Calculated properties

A15 Nb3Al (Pm-3n) by r²SCAN => lightness (L*) 81, colour parameter a* 1, b* coordinate in CIELAB colour space 4, CIELAB chroma 5
VW3P8 (Cm) by r²SCAN => rigidity modulus 127 GPa, Young modulus 310 GPa, negative ratio of transverse to axial strain 0.22, density 8.13 g cm⁻³, bulk modulus 183 GPa, universal anisotropy index A^U 0.27
triclinic C18H20N4O4 (P1, No. 1) by HSE => computed bandgap 2.9 eV
orthorhombic BaZnF5 (Immm, No. 71) by HSE => computed minimum direct energy gap 1.21 eV